DFT results

compound; symmetry; method; result
BaCaAu2Al2; P-3m1, no. 164; r2SCAN; "modulus of the calcium nuclear quadrupole coupling e²Qq/h 0.741 MHz; highest-frequency Ca NQR line 0.159 MHz; main component Vzz of the EFG tensor at Al 3.49 ×10²¹ V/m²; EFG asymmetry parameter η at the Al site 0.00; modulus of the aluminum nuclear quadrupole coupling e²Qq/h 12.4 MHz; highest-frequency Al NQR line 3.71 MHz"
KCrW2O8; P-3m1, no. 164; r2SCAN+U; Cr-site μ_spin magnitude (incl. SOC) 2.38 μ_B
CsRbTiO3; C2/c, no. 15; r2SCAN shifted to the HSE06 gap; "photon energy at which the direct absorption coefficient reaches 1 μm⁻¹ 5.38 eV; theoretical absorption edge offset above Eg 0.00 eV; photon energy at which the direct absorption coefficient reaches 10 μm⁻¹ 5.49 eV; direct absorption coefficient at 589 nm 0.00 per μm; ideal solar cell efficiency η (thickness L = 0.5 μm, direct absorption) 0.0 %"
Rb2LiPdF6; I4/mmm, no. 139; r2SCAN shifted to the HSE06 gap; "photon energy at which the direct absorption coefficient reaches 1 μm⁻¹ 2.86 eV; theoretical absorption edge offset above Eg 0.05 eV; photon energy at which the direct absorption coefficient reaches 10 μm⁻¹ 5.35 eV; direct absorption coefficient at 589 nm 0.00 per μm; ideal solar cell efficiency η (thickness L = 0.5 μm, direct absorption) 4.4 %"